isolated slab with 5 metal-atom layers built from bulk P21/c HfO2 in the (-111) orientation, lattice relaxed parallel to the surface, original as-cut areas, both faces bare by r2SCAN+rVV10 (remark: not checked against measurements) → cation interlayer distance d_1,2, counted from the surface and averaged over the two sides of the slab 3.168 Å, cation interlayer distance d_2,3, counted from the surface and averaged over the two sides of the slab 3.159 Å
isolated slab with 5 metal-atom layers built from bulk P21/c ZrO2 in the (111) orientation, with 4 adsorbed H2O per face in a 49 Å² surface unit cell by r2SCAN+rVV10 (remark: not checked against measurements) → cation interlayer distance d_1,2, counted from the surface and averaged over the two sides of the slab 2.846 Å, cation interlayer distance d_2,3, counted from the surface and averaged over the two sides of the slab 2.845 Å
a free-standing (110) film of 6 cation layers cut from tetragonal (P42/nmc) Hf0.5Zr0.5O2, indexed on a 3.6 × 3.6 × 5.2 Å cell, Hf and Zr in alternate planes, with 3 H2O taken up on each face per 26 Å² cell by r2SCAN+rVV10 (remark: not checked against measurements; some molecules are loosely bound and turn easily; sensitive to the arrangement of H) → interlayer spacing between cation layers 1 and 2 (numbered from the surface with the higher vacuum level) 2.531 Å, interlayer spacing between cation layers 2 and 3 (numbered from the surface with the higher vacuum level) 2.525 Å, interlayer spacing between cation layers 3 and 4 (numbered from the surface with the higher vacuum level) 2.534 Å, interlayer spacing between cation layers 4 and 5 (numbered from the surface with the higher vacuum level) 2.526 Å, interlayer spacing between cation layers 5 and 6 (numbered from the surface with the higher vacuum level) 2.532 Å